First-principles data

With GGA-PBEsol, we obtain for Sn3Ge2SiN8 in C2/m (uniaxial strain ∥ [001]: +2%) a volume of 11.4 Å³ per atom.
With revPBE, we obtain for ZrSi3C4 in P3m1 a computed band gap of 0.78 eV.
With GGA-PBE, we obtain for RbYS2 in R-3m (+1% biaxial strain parallel to (11-20)) a lowest zone-center optical phonon frequency (negative if imaginary) of 68.10 cm-1.
With SCAN, we obtain for Mg2Co3Cu3C2 in P-4m2 (at 5 GPa) a near-Fermi-level density of states (DOS, window half-width ≈ 0.2 eV) of 0.518 states/eV per atom.